Compound  Symmetry  Case  Theory  Result
monoclinic CrP3O9 (chromium(III) metaphosphate)  P2_1/c, no. 14  evaluated at temperature T = 600 K  r²SCAN+U  4ph percentage of the scattering rate of heat-carrying modes 21; percent of lattice heat conduction due to interband phonon tunneling 37
monoclinic zinc vanadium oxide (Zn4V2O9)  P2_1, no. 4  silicon replacing vanadium, Wyck. 2a, frac. coords. 0.36 0.19 0.52, most defect-favoring growth limit  r²SCAN with HSE06 band edges  formation energy with the Fermi level at midgap 0.82 eV
orthorhombic Na2Hg(HF2)F4  Pnnm, no. 58  -  DFT (r2SCAN)  principal EFG component Vzz at the Hg site 24.4 ×10²¹ V/m²; electric field gradient asymmetry η at the mercury nucleus 0.32
Cu3Mo2O9  P-1  at 300 K  DFT (r2SCAN)  frequency below which phonons contribute 50% of κL in 100 nm grains 61 cm⁻¹